DFT results

gas-phase silylation Ru(C2H5)Cp(CO)2 + SiH4 → Ru(C2H5)(SiH3)(CO)2 + CpH
functional: transition-state theory with Eckart tunneling on PW6B95-D3(BJ)//ωB97X-D3(BJ)
remark: not checked against measurements
common logarithm of the high-pressure limiting rate coefficient in cm³ molecule⁻¹ s⁻¹ at 100 °C: -39.1
common logarithm of the high-pressure limiting rate coefficient in cm³ molecule⁻¹ s⁻¹ at 200 °C: -33.8
common logarithm of the high-pressure limiting rate coefficient in cm³ molecule⁻¹ s⁻¹ at 300 °C: -30.2
common logarithm of the high-pressure limiting rate coefficient in cm³ molecule⁻¹ s⁻¹ at 400 °C: -27.6

ligand redistribution IrF6(g) + BCl3(g) → IrClF5(g) + BCl2F(g)
functional: transition-state theory with Eckart tunneling on PBE0-D3(BJ)//ωB97X-D3(BJ)
remark: not checked against measurements; strong spin-orbit coupling is left out
common logarithm of the high-pressure limiting rate coefficient in cm³ molecule⁻¹ s⁻¹ at 100 °C: -25.9
common logarithm of the high-pressure limiting rate coefficient in cm³ molecule⁻¹ s⁻¹ at 200 °C: -23.3
common logarithm of the high-pressure limiting rate coefficient in cm³ molecule⁻¹ s⁻¹ at 300 °C: -21.6
common logarithm of the high-pressure limiting rate coefficient in cm³ molecule⁻¹ s⁻¹ at 400 °C: -20.4

insertion reaction SiH3CH3 + SiH2 → CH3SiH2SiH3 in the gas phase
functional: transition-state theory with Eckart tunneling on ωB97M-V//ωB97X-D3(BJ)
remark: this method missed its lab check on rates; in ωB97M-V at 300 °C it's limited by collisions, so only an upper bound; overstated, as the saddle lies below the reactants; may be far slower at low pressure
common logarithm of the high-pressure limiting rate coefficient in cm³ molecule⁻¹ s⁻¹ at 100 °C: -9.3
common logarithm of the high-pressure limiting rate coefficient in cm³ molecule⁻¹ s⁻¹ at 200 °C: -9.2
common logarithm of the high-pressure limiting rate coefficient in cm³ molecule⁻¹ s⁻¹ at 300 °C: -9.3
common logarithm of the high-pressure limiting rate coefficient in cm³ molecule⁻¹ s⁻¹ at 400 °C: -9.4

the gas-phase oxygen transfer Ru(tmm)(CO)2 + N2O → RuO(tmm)(CO)2 + N2, tmm: trimethylenemethane
functional: transition-state theory with Eckart tunneling on ωB97M-V//ωB97X-D3(BJ)
remark: this method missed its lab check on rates; needs a change of spin, so may be far slower
log10 of the high-pressure rate constant k∞ (cm³ molecule⁻¹ s⁻¹) on the singlet potential energy surface at T = 100 °C: -29.2
log10 of the high-pressure rate constant k∞ (cm³ molecule⁻¹ s⁻¹) on the singlet potential energy surface at T = 200 °C: -25.7
log10 of the high-pressure rate constant k∞ (cm³ molecule⁻¹ s⁻¹) on the singlet potential energy surface at T = 300 °C: -23.4
log10 of the high-pressure rate constant k∞ (cm³ molecule⁻¹ s⁻¹) on the singlet potential energy surface at T = 400 °C: -21.8

ligand redistribution ZnCl2(g) + Si2H6(g) → ZnHCl(g) + SiH3SiH2Cl(g)
functional: transition-state theory with Eckart tunneling on PBE0-D3(BJ)//ωB97X-D3(BJ)
remark: not checked against measurements
common logarithm of the high-pressure limiting rate coefficient in cm³ molecule⁻¹ s⁻¹ at 100 °C: -25.0
common logarithm of the high-pressure limiting rate coefficient in cm³ molecule⁻¹ s⁻¹ at 200 °C: -22.5
common logarithm of the high-pressure limiting rate coefficient in cm³ molecule⁻¹ s⁻¹ at 300 °C: -20.9
common logarithm of the high-pressure limiting rate coefficient in cm³ molecule⁻¹ s⁻¹ at 400 °C: -19.7

the gas-phase addition MoO2(acac)2 + NH3 → MoO(acac)2(NH2)(OH), acac: acetylacetonate
functional: transition-state theory with Eckart tunneling on r2SCAN-D4//ωB97X-D3(BJ)
remark: not checked against measurements; may be far slower at low pressure
common logarithm of the high-pressure limiting rate coefficient in cm³ molecule⁻¹ s⁻¹ at 100 °C: -29.9
common logarithm of the high-pressure limiting rate coefficient in cm³ molecule⁻¹ s⁻¹ at 200 °C: -26.6
common logarithm of the high-pressure limiting rate coefficient in cm³ molecule⁻¹ s⁻¹ at 300 °C: -24.4
common logarithm of the high-pressure limiting rate coefficient in cm³ molecule⁻¹ s⁻¹ at 400 °C: -22.9

the gas-phase insertion TiF4 + SiCl2 → Ti(SiCl2F)F3
functional: transition-state theory with Eckart tunneling on PW6B95-D3(BJ)//ωB97X-D3(BJ)
remark: the same calculation in ωB97M-V missed its lab check on rates; a lower saddle may exist; may be far slower at low pressure
common logarithm of the high-pressure limiting rate coefficient in cm³ molecule⁻¹ s⁻¹ at 100 °C: -14.3
common logarithm of the high-pressure limiting rate coefficient in cm³ molecule⁻¹ s⁻¹ at 200 °C: -14.3
common logarithm of the high-pressure limiting rate coefficient in cm³ molecule⁻¹ s⁻¹ at 300 °C: -14.2
common logarithm of the high-pressure limiting rate coefficient in cm³ molecule⁻¹ s⁻¹ at 400 °C: -14.2

vapor-phase conversion of IrCl(CO)2 into IrHCl2(CO)2 via HCl oxidative addition
functional: transition-state theory with Eckart tunneling on ωB97M-V//ωB97X-D3(BJ)
remark: this method missed its lab check on rates; overstated, as the saddle lies below the reactants; may be far slower at low pressure
common logarithm of the high-pressure limiting rate coefficient in cm³ molecule⁻¹ s⁻¹ at 100 °C: -10.4
common logarithm of the high-pressure limiting rate coefficient in cm³ molecule⁻¹ s⁻¹ at 200 °C: -11.0
common logarithm of the high-pressure limiting rate coefficient in cm³ molecule⁻¹ s⁻¹ at 300 °C: -11.3
common logarithm of the high-pressure limiting rate coefficient in cm³ molecule⁻¹ s⁻¹ at 400 °C: -11.6

the gas-phase reaction Al(CH3CH(CH3)O)(CH3)2 + SiH(NH2)3 → AlH(CH3)2 + Si(NH2)3(OCH(CH3)2), second reactant: a molecular model of a hydride on nitride; surface modeled: silicon nitride
functional: transition-state theory with Eckart tunneling on r2SCAN-D4//ωB97X-D3(BJ)
remark: not checked against measurements; overstated, as the saddle lies below the reactants
common logarithm of the high-pressure limiting rate coefficient in cm³ molecule⁻¹ s⁻¹ at 100 °C: -15.9
common logarithm of the high-pressure limiting rate coefficient in cm³ molecule⁻¹ s⁻¹ at 200 °C: -16.1
common logarithm of the high-pressure limiting rate coefficient in cm³ molecule⁻¹ s⁻¹ at 300 °C: -16.3
common logarithm of the high-pressure limiting rate coefficient in cm³ molecule⁻¹ s⁻¹ at 400 °C: -16.3

the gas-phase ligand exchange Ir(acac)(cod) + AlH3 → IrH(cod) + AlH2(acac), acac: acetylacetonate, cod: 1,5-cyclooctadiene
functional: transition-state theory with Eckart tunneling on r2SCAN-D4//ωB97X-D3(BJ)
remark: not checked against measurements; in ωB97M-V at 300 °C it's limited by collisions, so only an upper bound; overstated, as the saddle lies below the reactants; the pair may be trapped as a complex
common logarithm of the high-pressure limiting rate coefficient in cm³ molecule⁻¹ s⁻¹ at 100 °C: -9.4
common logarithm of the high-pressure limiting rate coefficient in cm³ molecule⁻¹ s⁻¹ at 200 °C: -9.3
common logarithm of the high-pressure limiting rate coefficient in cm³ molecule⁻¹ s⁻¹ at 300 °C: -9.3
common logarithm of the high-pressure limiting rate coefficient in cm³ molecule⁻¹ s⁻¹ at 400 °C: -9.3

gas-phase reaction SiCl(CH3)3 + SiH(OSiH3)3 → Si(CH3)3(Si(OSiH3)3) + HCl, second reactant: a molecular model of a hydride; surface modeled: silica
functional: transition-state theory with Eckart tunneling on PBE0-D3(BJ)//ωB97X-D3(BJ)
remark: not checked against measurements
common logarithm of the high-pressure limiting rate coefficient in cm³ molecule⁻¹ s⁻¹ at 100 °C: -43.5
common logarithm of the high-pressure limiting rate coefficient in cm³ molecule⁻¹ s⁻¹ at 200 °C: -37.4
common logarithm of the high-pressure limiting rate coefficient in cm³ molecule⁻¹ s⁻¹ at 300 °C: -33.4
common logarithm of the high-pressure limiting rate coefficient in cm³ molecule⁻¹ s⁻¹ at 400 °C: -30.5

vapor-phase conversion of Rh(CH2CHCH2)(CO) into RhH(CH2CHCH2)(OH)(CO) via H2O oxidative addition
functional: transition-state theory with Eckart tunneling on PW6B95-D3(BJ)//ωB97X-D3(BJ)
remark: the same calculation in ωB97M-V missed its lab check on rates; may be far slower at low pressure
common logarithm of the high-pressure limiting rate coefficient in cm³ molecule⁻¹ s⁻¹ at 100 °C: -21.9
common logarithm of the high-pressure limiting rate coefficient in cm³ molecule⁻¹ s⁻¹ at 200 °C: -20.2
common logarithm of the high-pressure limiting rate coefficient in cm³ molecule⁻¹ s⁻¹ at 300 °C: -19.0
common logarithm of the high-pressure limiting rate coefficient in cm³ molecule⁻¹ s⁻¹ at 400 °C: -18.1